DFT results

Formula & measured & Theory & Isotropic shear modulus [GPa] & Isotropic Young's modulus [GPa] & Isotropic Poisson's ratio & Elastic constant C11 [GPa] & Elastic constant C12 [GPa] & Elastic constant C13 [GPa] \\
\hline
B1 NaI & shear modulus = 8.5 GPa (polycrystal, 298 K), Young's modulus = 22 GPa, Poisson's ratio = 0.27 (cubic, polycrystal, 293 K), C11 = 30.07 GPa (cubic, single crystal, 300 K), C12 = 9.12 GPa (single crystal, 300 K) & B3LYP & 8.14 & 20.6 & 0.263 & 26.0 & 8.7 & 8.7 \\